AsInO3 (R3m) was studied in MACE-MPA-0 (machine-learned potential) (remark: without LO-TO splitting), where its highest optical phonon frequency at Γ equals 703 cm-1.
AsNNb3 (Pm-3m) was studied in DFT (PBEsol) (remark: without LO-TO splitting), where its highest optical phonon frequency at Γ equals 653 cm-1.
Within HISS, BeHg3S4 (I-42m) ((001) in-plane biaxial strain of +1%) (remark: without LO-TO splitting) is found to have a highest optical phonon frequency at Γ of 492 cm-1.
Within r2SCAN meta-GGA, GeSn10C (P3m1) (remark: without LO-TO splitting) is found to have a highest optical phonon frequency at Γ of 523 cm-1.
Within DFT (PBEsol), Ca2GaIr2Si (P4mm) (remark: without LO-TO splitting) is found to have a highest optical phonon frequency at Γ of 357 cm-1.
Within DFT-LDA, AuMgTiZn (F-43m) (with the lattice vectors of MgZrAuZn) (remark: without LO-TO splitting) is found to have a highest optical phonon frequency at Γ of 248 cm-1.
In experiments on unstrained PtO2 (α, P-3m1), the highest zone-centre phonon is 560 cm⁻¹ (Eg, highest of Raman-active modes only, Raman scattering). platinum dioxide (PtO2) (P-3m1) (with the lattice vectors of NiO2) was studied in vdW-DF3-opt1 (remark: doubtful: it relaxed to a cell whose proportions differ from the given one's by over 8%; without LO-TO splitting), where its highest optical phonon frequency at Γ equals 611 cm-1.
Ge2SSe3 (P-1) was studied in rVV10 (remark: without LO-TO splitting), where its highest optical phonon frequency at Γ equals 288 cm-1.
K4SeTe (P4/mmm) was studied in PET-OMAD-S (machine-learned potential) (remark: without LO-TO splitting), where its highest optical phonon frequency at Γ equals 145 cm-1.
C5Mo2W3 (P-6m2) was studied in SevenNet-0 (machine-learned potential) (remark: without LO-TO splitting), where its highest optical phonon frequency at Γ equals 750 cm-1.
Within r2SCAN meta-GGA, Cd2MgS5Zn2 (Imm2) ((001) in-plane biaxial strain of -1%) (remark: without LO-TO splitting) is found to have a highest optical phonon frequency at Γ of 397 cm-1.
Within PET-OMat-S+D3(BJ) (machine-learned potential), Cd2S2Te3Zn3 (R3m) ((0001) in-plane biaxial strain of +1.6%) (remark: without LO-TO splitting) is found to have a highest optical phonon frequency at Γ of 307 cm-1.
Within DFT (PBEsol), CdPb2Se4Sn (R3m) (+1.6% uniaxial strain parallel to [0001]) (remark: without LO-TO splitting) is found to have a highest optical phonon frequency at Γ of 157 cm-1.
F6PbPt (R-3) was studied in DFT (PBEsol) (remark: without LO-TO splitting), where its highest optical phonon frequency at Γ equals 580 cm-1.
MgO2Zn (R3m) (at p = 2.5 GPa) was studied in DFT (PBEsol) (remark: without LO-TO splitting), where its highest optical phonon frequency at Γ equals 556 cm-1.
Ag2CdSiSe3Te (Cm) (+1.5% biaxial strain in the (100) plane) was studied in PET-OMAD-S (machine-learned potential) (remark: without LO-TO splitting), where its highest optical phonon frequency at Γ equals 381 cm-1.